Q: What does r2SCAN+rVV10 give for MgZnSi2O6 (space group Pbca)?
A: The volume per atom is 10.6 Å^3/atom.